the surface step Ti(CH₃)Cl₂* → TiCl₂* + CH₃* on silicon/titanium-terminated C54-TiSi₂(131), cell axes a < b < c was studied in harmonic transition-state theory on optB88-vdW//rev-vdW-DF2 (remark: the same calculation in rev-vdW-DF2 missed its lab check on barriers), where its log10 of the forward rate constant in s⁻¹ (200 °C) equals 8.1, its log10 of the forward rate constant in s⁻¹ (300 °C) equals 8.8, its log10 of the forward rate constant in s⁻¹ (400 °C) equals 9.2 and its log10 of the backward rate constant in s⁻¹ (300 °C, per site at unit coverages) equals 8.8.
the reaction SiH₃Cl* → SiH₂Cl* + H* on Co/Si-terminated CoSi(100) precovered with 1.9 (Cp) per nm² (1.56 nm² cell) was studied in rev-vdW-DF2, where its Si-H distance in the transition state (breaking bond) equals 2.61 Å, its magnitude of the transition state's imaginary frequency (rigid slab) equals 475 cm-1, its net Bader charge on the adsorbate in the transition state equals -0.37 e and its zero-point correction to the forward barrier equals -0.08 eV.
SiH₂I₂ adsorption on GaN(0001) covered by OH on 0.75 and H₂O on 0.25 of the top Ga atoms (coverage 0.95 per nm², intact) was studied in ωB97M-V//r2SCAN+rVV10 (remark: not checked against measurements; the slab has an unscreened polarization field; the surface is metastable, as it has a lower form; at best metastable, as a reacted form is lower in r2SCAN+rVV10; a bond of the surface opens), where its adsorption energy (negative if bound) equals -0.82 eV.
Within PBEsol on rescaled r2SCAN geometries, one additional O atom incorporated in an amorphous Ni₅₅W₄₅ matrix (in one cell, at the highest saddle of the easiest endless path, with nearby atoms Ni 1.85, W 2.04, W 2.05, W 2.07, Ni 2.14, W 2.49 Å away, without zero-point energy) (remark: not checked against measurements; for H in metallic glasses such barriers are mostly above the measured ones; a learned potential made the glass) is found to have an activation energy of permeation (per atom, from triplet O2 gas) of -0.42 eV.
Within r²SCAN, a Ga atom (bonded to 4 O; 2.77 Å from the defect) at interstitial H (charge +1; as a hydroxyl; nearest metals Ga at 2.5 Å, Ga at 2.6 Å, Ga at 2.8 Å, Ga at 2.9 Å and In at 3.1 Å) in amorphous In-Ga oxide (In:Ga = 1:2) (remark: such values missed their lab check; a learned potential made the glass; includes a lasting rearrangement of the glass; the sign means little, as η is near 1) is found to have a quadrupole coupling C_Q of ⁷¹Ga of 17.8 MHz and a field-gradient asymmetry η of 0.98.
Within ωB97M-V//ωB97X-D3(BJ), gaseous Re(CH3N(CH3)NH)F5 is found to have a ground-state spin multiplicity of 2.
Within RPBE//rev-vdW-DF2, the bond scission of adsorbed BHF that gives BF* and H* on iridium (100) (remark: not checked against measurements) is found to have a reaction energy (each species adsorbed separately) of -1.68 eV.
Within harmonic transition-state theory on optB88-vdW//rev-vdW-DF2, the reaction CH3N(CH2)CH2CH2N(CH3)CH3* → CH3N(CH3)CH2CH2NCH3* + CH2* on Al-terminated NiAl(100) (remark: the same calculation in rev-vdW-DF2 missed its lab check on barriers; the program warned about an electronic state) is found to have a log10 of the forward rate constant in s⁻¹ (200 °C) of 5.2, a log10 of the forward rate constant in s⁻¹ (300 °C) of 6.8, a log10 of the forward rate constant in s⁻¹ (400 °C) of 7.9 and a log10 of the backward rate constant in s⁻¹ (300 °C, per site at unit coverages) of -4.6.
the bond scission of adsorbed PF₂ that gives PF* and F* on platinum (111) was studied in harmonic transition-state theory on rev-vdW-DF2 (remark: this method missed its lab check on barriers), where its log10 of the forward rate constant in s⁻¹ (200 °C) equals 1.1, its log10 of the forward rate constant in s⁻¹ (300 °C) equals 3.1, its log10 of the forward rate constant in s⁻¹ (400 °C) equals 4.6 and its log10 of the backward rate constant in s⁻¹ (300 °C, per site at unit coverages) equals 11.0.
The reaction OH* + H* → O* + H2(g) (elimination from an adsorbed fragment; the group's H leaves with the other site's H) at two bonded surface atoms (In-OH and N-H) on otherwise bare InN(101̄0) (1.61 nm² cell) was studied in rev-vdW-DF2//r2SCAN+rVV10 (remark: not checked against measurements; the path's product lies well above the lowest; the surface rearranged as it relaxed), where its reaction energy (to the separated products) equals 4.65 eV.
Within RPBE//rev-vdW-DF2, the dissociation of adsorbed H₂O₂ into adsorbed OOH and H on N(CH₃)₂-precovered Mo(110) (4.5 N(CH₃)₂ per nm²) (1.12 nm² cell) (remark: the path may rise further; only an estimate, as no saddle converged; further bonds break past the saddle; the reactant is unbound in this method, so this means little; the top lies below the separated reactants or products) is found to have an activation barrier from the adsorbed reactant of 0.26 eV.
Within HSE06, Mg on Hf's site in HfO2 [Pca21] (net spin 1 μB at charge +1 and 0 μB at charge 0, in a metastable form at charge 0) (remark: the same atoms are lower as another defect; such energies were too low in their lab check) is found to have a vertical emission energy if radiative (electron capture at charge +1) of 3.76 eV and a vertical photoionization energy (hole release from charge +1) of 2.33 eV.